Relaxed structures from a DFT study of a Si vacancy near the interface of HfO2/SiO2 on Si(001)

They can include metastable forms and reference structures, such as a clean host or a free molecule. Learned potentials proposed many of the starting structures, and made any amorphous part.

A periodic cell (H4Hf33O130Si121, charge -3, net moment 1 μB), relaxed in r2SCAN:
288
Lattice="10.8885 0 0 0 10.8885 0 1.0762 -0.3654 37.9438" pbc="T T T"
O 2.818 2.778 0.125
O 8.277 8.155 0.172
Si 3.996 3.904 0.303
Si 9.425 9.308 0.274
Si 1.563 1.779 0.44
Si 1.957 7.105 0.405
Si 7.157 7.023 0.511
Si 4.054 9.447 0.464
Si 7.464 1.844 0.602
Si 9.133 3.628 0.642
Si 0.185 8.187 1.58
Si 2.791 0.118 1.669
Si 8.444 0.057 1.73
Si 5.627 2.835 1.686
Si 2.989 5.514 1.74
Si 8.251 5.439 1.829
Si 5.589 8.24 1.768
Si 0.068 2.811 1.87
Si 4.224 1.467 3.045
Si 1.495 9.566 3.028
Si 1.517 4.209 3.098
Si 9.707 6.846 3.056
Si 6.99 9.622 3.076
Si 9.749 1.334 3.209
Si 6.872 4.16 3.205
Si 4.304 6.845 3.164
Si 5.59 0.082 4.412
Si 2.876 8.226 4.431
Si 8.303 8.204 4.449
Si 0.22 -0.014 4.513
Si 8.31 2.748 4.461
Si 2.894 2.851 4.467
Si 0.163 5.532 4.467
Si 5.592 5.52 4.606
Si 1.569 1.418 5.806
Si 6.936 1.425 5.816
Si 9.675 4.136 5.809
Si 1.528 6.859 5.817
Si 9.688 9.539 5.812
Si 4.274 9.583 5.796
Si 6.914 6.917 5.945
Si 4.173 4.241 5.958
Si 8.325 0.031 7.127
Si 11.067 2.758 7.147
Si 2.909 0.037 7.159
Si 5.589 2.8 7.181
Si 8.325 5.498 7.205
Si 11.071 8.205 7.161
Si 2.89 5.718 7.371
Si 5.429 8.206 7.354
Si 9.729 1.339 8.479
Si 4.311 1.368 8.533
Si 1.555 4.13 8.481
Si 9.758 6.809 8.547
Si 1.769 9.329 8.473
Si 7.008 9.548 8.491
Si 6.888 4.194 8.565
Si 3.639 7.464 9.191
Si 8.327 2.72 9.85
Si 2.962 2.784 9.834
Si 11.16 10.756 9.753
Si 5.697 -0.005 9.886
Si 11.123 5.43 9.904
Si 5.444 5.642 9.897
Si 8.362 8.162 9.871
Si 1.613 1.291 11.027
Si 1.835 6.786 10.997
Si 4.386 9.266 10.972
Si 9.723 4.034 11.185
Si 7.015 6.759 11.231
Si 9.785 9.479 11.222
Si 7.063 1.315 11.273
Si 4.363 4.077 11.28
Si 3.03 -0.109 12.249
Si 11.117 2.577 12.398
Si 0.374 8.078 12.431
Si 5.712 2.666 12.639
Si 8.382 5.396 12.564
Si 2.984 5.463 12.585
Si 5.732 8.162 12.605
Si 8.397 -0.097 12.66
Si 1.571 3.972 13.691
Si 1.72 9.527 13.7
Si 4.296 1.187 13.812
Si 9.831 6.767 13.847
Si 9.834 1.27 13.903
Si 7.041 4.057 14.02
Si 4.302 6.875 14.014
Si 7.064 9.439 14.136
Si 2.672 2.419 15.007
Si 10.975 5.118 15.034
Si 0.606 0.109 15.127
Si 8.77 2.913 15.165
Si 3.336 8.723 15.2
Si 5.144 10.354 15.199
Si 5.908 5.736 15.278
Si 8.328 7.793 15.399
O 1.617 1.31 15.595
O 9.868 4.043 15.674
O 7.153 6.702 15.726
H 0.877 5.741 16.123
O 3.137 3.209 16.369
O 8.244 2.122 16.509
H 5.376 -0.044 16.591
O 11.255 10.19 16.552
O 5.173 5.413 16.712
O 2.566 8.637 16.696
O 8.995 8.02 16.909
Si 1.344 9.325 17.532
O 6.561 3.552 17.85
Si 2.662 3.296 17.911
Si 7.916 2.677 17.987
O 10.111 5.848 17.984
O 1.138 3.902 18.059
Si 5.371 4.62 18.089
Si 9.858 7.441 18.156
O 11.292 8.191 18.218
O 9.289 3.405 18.505
O 2.747 1.833 18.572
O 3.89 4.145 18.588
Si 10.574 4.426 18.627
O 1.985 10.219 18.73
O 7.443 1.492 18.963
O 5.973 5.524 19.298
Si 2.132 0.723 19.559
O 9.056 7.671 19.589
O 0.641 1.276 19.932
O 6.719 10.02 19.94
Si 7.593 0.49 20.207
O 10.785 4.682 20.206
O 9.201 0.224 20.315
Si 6.415 5.147 20.81
O 2.981 0.568 20.917
Si 10.408 1.006 21.033
O 7.865 4.51 21.097
Si 9.25 7.943 21.179
Hf 6.039 8.764 21.284
O 5.316 4.123 21.456
O 6.402 6.626 21.506
O 10.429 8.901 21.52
O 7.205 1.115 21.634
O 3.303 5.723 21.707
Hf 9.777 4.436 21.819
O 10.023 2.385 21.874
O 4.173 8.207 21.881
O 7.908 8.528 22.004
O 9.37 6.549 22.067
O 2.862 3.133 22.171
Si 3.927 4.325 22.23
O 1.577 7.654 22.153
O 10.96 0.227 22.345
Si 3.044 7.159 22.378
O 5.482 10.211 22.553
Hf 3.175 1.082 22.858
Hf 0.712 9.212 23.098
O 11.314 4.768 23.161
Hf 7.616 6.614 23.311
O 2.587 9.931 23.272
O 5.046 1.947 23.446
Hf 6.649 0.81 23.513
O 1.51 1.792 23.7
O 6.482 5.01 23.839
O 3.9 4.537 23.898
Hf 10.41 1.517 23.954
O 8.408 2.001 24
O 8.87 4.862 23.956
O 5.905 7.607 24.02
O 3.371 7.186 24.052
Hf 4.451 9.184 24.083
Hf 1.88 3.743 24.225
O 11.469 7.817 24.641
Hf 10.459 6.007 24.726
O 10.616 10.586 24.748
O 8.733 7.457 24.772
O 6.18 10.145 24.901
O 3.703 0.375 24.971
Hf 7.495 3.601 25.014
Hf 5.055 5.944 24.995
O 10.972 3.057 25.286
O 6.564 1.683 25.518
Hf 4.477 2.286 25.52
O 1.392 5.485 25.48
O 2.655 3.027 26.022
O 5.596 4.054 25.977
Hf 2.155 7.336 26.008
O 3.696 8.811 25.995
O 6.683 6.33 26.337
O 3.769 6.061 26.526
O 8.55 9.809 26.517
O 9.791 6.025 26.606
Hf 6.743 -0.183 26.747
Hf 8.284 7.632 26.756
Hf 10.484 10.415 26.791
Hf 3.021 10.539 26.846
O 1.413 0.783 26.855
O 7.985 3.791 26.907
O 1.262 9.136 26.856
O 9.885 1.452 27.066
Hf 0.905 2.728 27.185
O 4.667 0.918 27.303
O 6.452 8.866 27.563
Hf 6.484 4.953 27.886
O 9.965 8.006 27.983
O 1.929 6.934 28.072
O 7.219 1.174 28.201
O 10.346 3.941 28.221
Hf 8.836 2.522 28.371
O 2.162 3.867 28.374
O 4.851 3.759 28.505
Hf 3.37 5.501 28.508
O 8.015 6.213 28.54
Hf 9.941 5.894 28.723
O 2.762 9.758 28.826
O 5.213 6.443 28.862
O 10.602 10.36 28.892
Hf 0.835 8.551 28.959
Hf 5.53 1.923 29.16
O 0.9 1.899 29.365
O 7.26 3.512 29.396
Hf 5.731 8.384 29.381
O 5.358 10.54 29.666
O 3.676 1.55 29.885
O 11.033 6.993 30.103
Hf 2.323 3.023 30.217
O 9.246 1.915 30.274
O 2.894 5.177 30.408
O 7.35 8.273 30.365
Hf 3.544 10.401 30.503
Hf 10.869 0.528 30.583
O 9.502 4.7 30.758
O 4.361 8.52 30.89
O 0.949 9.404 30.88
O 5.811 2.539 31.229
Hf 7.887 3.282 31.377
O 1.913 0.905 31.617
O 1.024 3.739 31.669
Si 7.685 8.454 31.933
Si 10.54 4.55 31.975
O 3.473 3.424 32.082
O 7.038 4.964 32.079
Hf 11.145 7.92 32.132
O 9.15 7.897 32.184
O 9.851 0.125 32.28
O 2.363 7.259 32.271
O 7.432 9.995 32.333
Si 4.806 2.641 32.516
Hf 2.484 5.23 32.472
O 7.784 1.752 32.624
O 11.204 5.868 32.623
O 6.482 7.63 32.749
O 3.18 9.883 32.71
Si 8.381 0.294 32.932
O 4.231 1.161 32.895
Si 2.719 0.521 33.001
O 4.699 5.993 32.952
Hf 4.027 8.002 32.957
O 9.739 3.641 33.09
Si 6.349 5.979 33.096
O 5.41 3.357 33.852
O 11.153 8.766 33.926
O 1.893 0.825 34.321
O 2.42 5.256 34.434
O 7.159 5.879 34.508
O 8.236 0.124 34.557
Si 9.954 3.489 34.751
O 3.39 7.673 34.817
O 11.478 2.927 35.085
O 9.221 7.511 35.235
O 3.452 2.583 35.326
O 8.751 2.563 35.264
O 9.605 4.964 35.299
Si 5.079 2.844 35.388
Si 10.718 8.187 35.366
O 6.165 1.614 35.52
Si 1.925 1.995 35.461
Si 8.448 6.108 35.491
Si 2.418 6.512 35.456
Si 7.779 1.294 35.58
O 11.791 7.029 35.713
O 5.404 3.849 36.627
O 10.771 9.261 36.609
O 1.835 1.301 36.917
O 2.838 5.959 36.921
O 7.818 6.047 36.981
O 8.118 0.842 37.078
H 10.67 3.675 37.241
H 5.772 9.648 37.186
O 4.028 7.967 37.913

A periodic cell (H4Hf33O130Si121, charge -3, net moment 1 μB), relaxed in r2SCAN:
288
Lattice="10.8885 0 0 0 10.8885 0 1.0762 -0.3654 37.9438" pbc="T T T"
O 2.902 2.788 0.119
O 8.353 8.163 0.179
Si 4.076 3.919 0.3
Si 9.499 9.316 0.279
Si 2.049 7.127 0.406
Si 1.645 1.799 0.457
Si 7.258 7.013 0.537
Si 4.144 9.464 0.482
Si 7.551 1.856 0.595
Si 9.234 3.637 0.648
Si 0.283 8.21 1.573
Si 2.876 0.142 1.691
Si 8.525 0.07 1.728
Si 5.716 2.848 1.674
Si 3.07 5.526 1.741
Si 5.668 8.226 1.771
Si 0.166 2.837 1.903
Si 8.395 5.449 1.861
Si 1.569 9.59 3.035
Si 4.312 1.505 3.066
Si 1.626 4.233 3.144
Si 9.896 6.847 3.086
Si 7.072 9.614 3.054
Si 9.832 1.341 3.209
Si 6.979 4.155 3.188
Si 4.378 6.846 3.176
Si 5.663 0.069 4.391
Si 2.929 8.233 4.426
Si 8.439 8.207 4.38
Si 0.297 0.012 4.53
Si 8.409 2.752 4.467
Si 3.013 2.91 4.535
Si 5.686 5.493 4.574
Si 0.377 5.587 4.588
Si 1.651 1.45 5.824
Si 7.022 1.385 5.779
Si 9.806 4.145 5.802
Si 7.072 6.9 5.812
Si 9.753 9.538 5.796
Si 4.339 9.561 5.765
Si 1.809 6.892 6.021
Si 4.301 4.326 6.061
Si 8.349 -0.014 7.124
Si 5.658 2.73 7.125
Si 11.089 8.172 7.143
Si 2.959 0.014 7.151
Si 0.314 2.84 7.192
Si 8.385 5.46 7.154
Si 5.484 8.018 7.152
Si 3.52 6.086 7.82
Si 9.74 1.385 8.443
Si 6.939 9.453 8.415
Si 4.312 1.377 8.511
Si 6.998 4.063 8.496
Si 1.745 4.301 8.482
Si 9.746 6.794 8.527
Si 1.544 9.525 8.486
Si 5.389 5.374 9.606
Si 2.871 7.916 9.58
Si 5.648 -0.06 9.816
Si 11.012 -0.045 9.803
Si 8.327 2.661 9.83
Si 2.913 2.757 9.824
Si 8.287 8.12 9.825
Si 11.075 5.387 9.876
Si 1.528 1.329 11.044
Si 6.816 6.706 11.044
Si 4.262 9.347 11.008
Si 6.984 1.288 11.236
Si 4.308 4.044 11.228
Si 9.649 4.029 11.175
Si 1.537 6.793 11.175
Si 9.647 9.481 11.212
Si 2.917 -0.064 12.289
Si 11.036 2.603 12.418
Si 8.21 5.397 12.463
Si 2.931 5.462 12.542
Si 5.607 8.092 12.529
Si 11.051 8.124 12.539
Si 5.631 2.651 12.619
Si 8.288 -0.098 12.651
Si 1.511 3.997 13.685
Si 1.616 9.541 13.725
Si 4.222 1.195 13.833
Si 9.635 6.739 13.828
Si 9.744 1.26 13.897
Si 6.957 4.053 13.991
Si 4.207 6.853 14.004
Si 6.947 9.395 14.072
Si 2.602 2.443 15.013
Si 10.87 5.136 14.992
Si 0.524 0.135 15.144
Si 8.69 2.915 15.143
Si 3.24 8.709 15.191
Si 5.055 10.321 15.174
Si 5.805 5.708 15.277
Si 8.2 7.768 15.4
O 1.52 1.355 15.591
O 9.804 4.032 15.647
O 7.017 6.7 15.755
H 0.731 5.824 16.072
O 3.078 3.222 16.373
O 8.157 2.139 16.491
H 5.341 -0.12 16.57
O 11.19 10.222 16.573
O 5.078 5.368 16.708
O 2.481 8.627 16.69
O 8.902 8.014 16.893
Si 1.273 9.331 17.536
Si 2.597 3.299 17.914
O 6.487 3.536 17.874
Si 7.854 2.675 17.98
O 1.074 3.911 18.04
O 10.036 5.852 17.975
Si 5.3 4.609 18.102
Si 9.776 7.445 18.144
O 11.207 8.2 18.202
O 9.23 3.407 18.485
O 2.68 1.827 18.557
O 3.821 4.138 18.61
Si 10.51 4.431 18.616
O 1.937 10.207 18.734
O 7.412 1.472 18.947
O 5.918 5.527 19.294
Si 2.087 0.716 19.558
O 8.993 7.68 19.585
O 0.597 1.265 19.936
O 6.682 10.016 19.941
Si 7.556 0.487 20.205
O 10.737 4.68 20.192
O 9.161 0.216 20.322
Si 6.392 5.15 20.8
O 2.947 0.568 20.909
Si 10.367 1 21.04
O 7.842 4.508 21.074
Si 9.221 7.945 21.174
Hf 6.016 8.76 21.29
O 5.3 4.123 21.454
O 6.389 6.627 21.499
O 10.416 8.889 21.504
O 7.167 1.123 21.626
O 3.286 5.721 21.706
Hf 9.749 4.433 21.818
O 9.996 2.384 21.875
O 4.152 8.205 21.877
O 7.889 8.536 22.012
O 9.341 6.548 22.055
O 2.851 3.13 22.169
Si 3.913 4.324 22.228
O 1.558 7.648 22.155
O 10.915 0.216 22.351
Si 3.026 7.155 22.379
O 5.454 10.215 22.555
Hf 3.163 1.077 22.853
Hf 0.691 9.207 23.095
O 11.297 4.761 23.154
Hf 7.6 6.616 23.313
O 2.565 9.929 23.269
O 5.032 1.947 23.449
Hf 6.633 0.807 23.512
O 1.493 1.784 23.687
O 6.47 5.009 23.834
O 3.885 4.537 23.896
Hf 10.397 1.512 23.963
O 8.395 1.995 23.998
O 8.856 4.86 23.951
O 5.889 7.606 24.015
O 3.356 7.185 24.052
Hf 4.432 9.184 24.086
Hf 1.866 3.736 24.219
O 11.456 7.814 24.641
Hf 10.45 6.003 24.724
O 8.726 7.454 24.77
O 10.613 10.583 24.757
O 6.172 10.14 24.9
O 3.694 0.365 24.968
Hf 7.482 3.597 25.012
Hf 5.045 5.94 24.994
O 10.967 3.051 25.289
O 6.554 1.679 25.517
Hf 4.468 2.278 25.521
O 1.384 5.482 25.472
O 2.647 3.024 26.018
O 5.586 4.048 25.974
Hf 2.145 7.33 26.007
O 3.69 8.803 25.997
O 6.681 6.323 26.332
O 3.761 6.056 26.524
O 8.547 9.808 26.517
O 9.79 6.024 26.605
Hf 6.736 -0.187 26.747
Hf 8.283 7.629 26.756
Hf 10.481 10.409 26.799
O 1.414 0.779 26.86
O 7.982 3.786 26.902
O 1.261 9.131 26.858
Hf 3.018 10.531 26.852
O 9.888 1.447 27.07
Hf 0.91 2.725 27.19
O 4.667 0.91 27.301
O 6.458 8.858 27.562
Hf 6.487 4.95 27.886
O 9.966 8.007 27.983
O 1.926 6.927 28.072
O 7.223 1.174 28.197
O 10.349 3.94 28.218
Hf 8.839 2.521 28.371
O 2.171 3.865 28.375
O 4.86 3.751 28.508
Hf 3.373 5.503 28.51
O 8.018 6.212 28.538
Hf 9.946 5.895 28.725
O 2.768 9.752 28.828
O 5.219 6.44 28.858
O 10.609 10.357 28.899
Hf 0.84 8.549 28.962
Hf 5.542 1.92 29.165
O 0.919 1.899 29.37
O 7.273 3.517 29.399
Hf 5.75 8.378 29.387
O 5.37 10.53 29.663
O 3.691 1.541 29.891
O 11.041 6.993 30.103
Hf 2.345 3.022 30.221
O 9.26 1.913 30.271
O 2.913 5.174 30.412
O 7.368 8.264 30.374
Hf 3.556 10.392 30.506
Hf 10.888 0.529 30.588
O 9.525 4.698 30.759
O 4.38 8.512 30.889
O 0.972 9.401 30.882
O 5.833 2.537 31.229
Hf 7.907 3.282 31.381
O 1.933 0.901 31.63
O 1.05 3.736 31.67
Si 7.712 8.454 31.94
Si 10.566 4.546 31.975
O 3.5 3.424 32.087
O 7.076 4.964 32.101
Hf 11.174 7.917 32.138
O 9.179 7.903 32.189
O 9.874 0.128 32.283
O 2.394 7.253 32.275
O 7.457 9.997 32.331
Si 4.832 2.637 32.521
Hf 2.51 5.226 32.482
O 7.806 1.752 32.626
O 11.231 5.864 32.623
O 3.207 9.879 32.709
O 6.515 7.63 32.766
Si 8.404 0.295 32.935
O 4.259 1.157 32.896
Si 2.747 0.516 33.01
O 4.738 5.991 32.969
Hf 4.06 7.997 32.96
O 9.775 3.633 33.09
Si 6.388 5.98 33.121
O 5.45 3.349 33.852
O 11.192 8.758 33.931
O 1.941 0.815 34.343
O 2.455 5.261 34.442
O 7.202 5.885 34.533
O 8.267 0.123 34.558
Si 10.001 3.483 34.751
O 3.424 7.684 34.817
O 11.526 2.92 35.084
O 3.5 2.587 35.33
O 8.796 2.562 35.263
O 9.66 4.962 35.292
O 9.267 7.51 35.25
Si 5.127 2.847 35.395
Si 10.763 8.186 35.377
O 6.213 1.617 35.535
Si 1.975 1.994 35.476
Si 8.503 6.101 35.509
Si 2.462 6.518 35.465
Si 7.826 1.293 35.588
O 11.834 7.027 35.727
O 5.463 3.865 36.618
O 10.83 9.27 36.61
O 1.895 1.318 36.941
O 2.909 5.98 36.924
O 7.909 6.02 37.013
O 8.192 0.841 37.078
H 10.782 3.681 37.249
H 5.864 9.68 37.213
O 4.126 7.983 37.908

A periodic cell (H4Hf33O130Si121, charge -2), relaxed in r2SCAN:
288
Lattice="10.8885 0 0 0 10.8885 0 1.0762 -0.3654 37.9438" pbc="T T T"
O 2.898 2.679 0.105
O 8.374 8.071 0.168
Si 4.075 3.805 0.315
Si 9.512 9.232 0.294
Si 1.637 1.691 0.44
Si 2.053 7.011 0.402
Si 4.151 9.339 0.445
Si 7.259 6.938 0.528
Si 7.547 1.766 0.596
Si 9.216 3.545 0.627
Si 2.871 0 1.641
Si 0.297 8.11 1.575
Si 8.52 -0.018 1.732
Si 5.708 2.728 1.692
Si 3.073 5.419 1.742
Si 8.37 5.356 1.835
Si 5.683 8.153 1.772
Si 0.147 2.735 1.865
Si 4.314 1.308 3.027
Si 1.587 9.482 3.049
Si 1.607 4.114 3.1
Si 9.864 6.754 3.054
Si 7.085 9.531 3.079
Si 9.826 1.261 3.206
Si 6.96 4.079 3.179
Si 4.387 6.763 3.161
Si 2.967 2.689 4.404
Si 8.387 2.676 4.449
Si 8.459 8.13 4.397
Si 0.321 5.463 4.518
Si 2.969 8.137 4.458
Si 0.297 10.803 4.516
Si 5.663 10.822 4.455
Si 5.684 5.432 4.576
Si 1.649 1.319 5.824
Si 7.02 1.327 5.789
Si 4.261 4.046 5.83
Si 9.778 4.061 5.783
Si 7.097 6.832 5.832
Si 9.796 9.457 5.828
Si 1.722 6.767 5.924
Si 4.365 9.407 5.896
Si 8.393 -0.029 7.118
Si 0.244 2.705 7.142
Si 5.677 2.715 7.13
Si 3.001 -0.044 7.199
Si 8.41 5.416 7.155
Si 0.276 8.114 7.2
Si 5.679 7.968 7.347
Si 3.161 5.46 7.356
Si 4.32 1.397 8.531
Si 9.691 1.388 8.468
Si 1.585 4.121 8.469
Si 6.788 4.3 8.46
Si 9.732 6.809 8.542
Si 7.03 9.537 8.483
Si 1.681 9.422 8.56
Si 4.969 6.175 9.172
Si 11.071 -0.032 9.813
Si 2.946 2.819 9.845
Si 8.229 2.823 9.776
Si 5.685 0.022 9.858
Si 11.108 5.458 9.87
Si 3.154 7.981 9.894
Si 8.338 8.193 9.886
Si 1.517 1.425 11.046
Si 4.303 4.365 11.046
Si 6.713 6.856 10.975
Si 9.61 4.139 11.135
Si 6.977 1.436 11.241
Si 1.562 6.868 11.224
Si 4.308 9.567 11.206
Si 9.67 9.581 11.243
Si 2.901 0.132 12.378
Si 10.992 2.711 12.392
Si 8.158 5.541 12.386
Si 5.58 2.874 12.496
Si 2.917 5.533 12.588
Si 5.665 8.229 12.606
Si 11.053 8.218 12.555
Si 8.285 0.03 12.661
Si 1.456 4.088 13.695
Si 1.616 9.643 13.734
Si 4.232 1.416 13.836
Si 9.586 6.85 13.805
Si 9.742 1.379 13.909
Si 6.942 4.186 13.919
Si 4.213 6.963 14.018
Si 6.961 9.549 14.132
Si 2.573 2.562 15.022
Si 10.807 5.243 14.979
Si 0.523 0.235 15.148
Si 8.642 3.039 15.115
Si 3.257 8.831 15.186
Si 5.045 10.498 15.174
Si 5.818 5.81 15.264
Si 8.183 7.891 15.413
O 1.551 1.422 15.623
O 9.738 4.154 15.666
O 7.006 6.816 15.78
H 0.659 5.939 16.063
O 3.04 3.359 16.381
O 8.056 2.288 16.463
H 5.293 0.056 16.581
O 11.161 10.308 16.572
O 5.13 5.379 16.697
O 2.474 8.713 16.68
O 8.889 8.119 16.918
Si 1.256 9.405 17.505
Si 2.562 3.422 17.911
Si 7.822 2.74 17.983
O 6.415 3.536 18.046
O 1.033 4.007 18.041
O 9.995 5.949 18.011
Si 5.273 4.676 18.118
Si 9.763 7.546 18.153
O 11.201 8.286 18.214
O 9.192 3.489 18.484
O 2.653 1.949 18.565
O 3.773 4.266 18.627
Si 10.468 4.514 18.602
O 1.926 10.291 18.702
O 7.508 1.472 18.924
O 5.889 5.631 19.296
Si 2.044 0.8 19.495
O 8.994 7.789 19.617
O 11.434 1.323 19.893
O 6.665 10.088 19.983
Si 7.535 0.565 20.236
O 10.704 4.731 20.192
O 9.119 0.257 20.49
Si 6.366 5.208 20.783
O 2.912 0.624 20.856
Si 10.387 1.054 21.06
O 7.815 4.559 21.072
Si 9.188 8.01 21.207
Hf 5.997 8.806 21.289
O 5.276 4.17 21.436
O 6.365 6.671 21.519
O 7.052 1.247 21.62
O 10.348 8.967 21.621
O 3.247 5.78 21.668
Hf 9.711 4.484 21.795
O 10.023 2.432 21.917
O 4.147 8.252 21.908
O 7.844 8.578 22.048
O 9.315 6.595 22.064
O 2.836 3.169 22.171
Si 3.882 4.385 22.189
O 1.547 7.717 22.16
O 11.064 0.304 22.336
Si 3.01 7.203 22.379
O 5.405 10.282 22.566
Hf 3.131 1.053 22.758
O 11.283 4.826 23.142
Hf 0.691 9.255 23.13
Hf 7.577 6.64 23.32
O 2.589 9.979 23.286
Hf 6.574 0.868 23.509
O 4.888 1.96 23.572
O 1.591 1.831 23.74
O 3.838 4.615 23.85
O 6.465 5.014 23.825
Hf 10.435 1.56 23.954
O 8.405 1.991 24.005
O 8.853 4.88 23.954
O 3.341 7.219 24.054
O 5.879 7.619 24.055
Hf 4.444 9.207 24.119
Hf 1.842 3.844 24.169
Hf 10.426 6.047 24.725
O 11.459 7.846 24.667
O 10.637 10.621 24.736
O 8.724 7.461 24.783
O 6.229 10.161 24.88
Hf 7.503 3.617 25.013
Hf 5.04 5.932 24.99
O 3.723 0.338 25.073
O 10.999 3.084 25.263
O 6.574 1.684 25.532
O 1.376 5.495 25.462
Hf 4.538 2.199 25.712
O 2.717 3.024 25.898
O 5.586 4.017 25.938
Hf 2.158 7.327 26.011
O 3.72 8.779 26.03
O 6.702 6.279 26.333
O 3.757 6.029 26.511
O 8.611 9.777 26.522
O 9.791 6.007 26.605
Hf 6.826 -0.232 26.744
Hf 8.304 7.59 26.78
Hf 10.531 10.429 26.792
O 1.467 0.782 26.853
O 7.998 3.762 26.907
O 1.288 9.128 26.875
Hf 3.032 10.477 26.914
O 9.934 1.459 27.041
Hf 0.948 2.722 27.16
O 4.7 0.902 27.356
O 6.496 8.836 27.557
Hf 6.516 4.92 27.899
O 9.977 7.951 28.024
O 1.952 6.913 28.073
O 7.273 1.144 28.182
O 10.396 3.923 28.2
O 2.248 3.8 28.319
Hf 8.884 2.503 28.385
O 4.913 3.682 28.471
Hf 3.386 5.481 28.501
O 8.029 6.178 28.553
Hf 9.962 5.862 28.756
O 5.231 6.402 28.848
O 2.784 9.727 28.879
O 10.63 10.339 28.876
Hf 0.839 8.515 28.986
Hf 5.608 1.885 29.213
O 0.936 1.875 29.35
O 7.312 3.477 29.411
Hf 5.774 8.341 29.394
O 5.425 10.502 29.672
O 3.735 1.514 29.893
O 11.079 6.935 30.11
Hf 2.369 2.979 30.204
O 9.291 1.881 30.271
O 2.914 5.116 30.383
O 7.387 8.204 30.374
Hf 3.62 10.372 30.536
Hf 10.913 0.493 30.591
O 9.554 4.665 30.743
O 4.42 8.481 30.892
O 0.922 9.36 30.892
O 5.861 2.507 31.243
Hf 7.942 3.246 31.411
O 1.954 0.853 31.605
O 1.069 3.685 31.658
Si 7.725 8.399 31.945
Si 10.589 4.5 31.968
O 3.519 3.382 32.07
O 7.088 4.927 32.089
O 9.188 7.836 32.19
Hf 11.181 7.869 32.165
O 9.894 0.095 32.276
O 2.412 7.209 32.261
O 7.482 9.947 32.313
Si 4.844 2.595 32.525
Hf 2.529 5.181 32.479
O 7.818 1.697 32.617
O 11.252 5.812 32.623
O 3.212 9.831 32.7
O 6.52 7.586 32.766
Si 8.423 0.243 32.933
O 4.267 1.103 32.858
Si 2.751 0.47 33.001
O 4.743 5.943 32.95
Hf 4.067 7.948 32.98
O 9.771 3.583 33.063
Si 6.394 5.933 33.117
O 5.453 3.298 33.858
O 11.196 8.716 33.942
O 1.932 0.767 34.318
O 2.464 5.195 34.426
O 8.281 0.06 34.548
O 7.201 5.832 34.524
Si 9.998 3.425 34.741
O 3.426 7.607 34.818
O 11.524 2.865 35.06
O 8.791 2.5 35.238
O 9.269 7.455 35.237
O 3.5 2.52 35.31
O 9.655 4.906 35.267
Si 5.129 2.775 35.4
Si 10.764 8.128 35.388
O 6.212 1.54 35.507
Si 1.971 1.936 35.466
Si 8.503 6.048 35.503
Si 2.458 6.439 35.467
Si 7.827 1.227 35.581
O 11.832 6.955 35.702
O 5.468 3.773 36.633
O 10.844 9.199 36.622
O 1.89 1.238 36.914
O 2.884 5.872 36.916
O 7.901 5.964 36.997
O 8.185 0.774 37.067
H 10.744 3.588 37.22
H 5.87 9.55 37.171
O 4.159 7.832 37.876
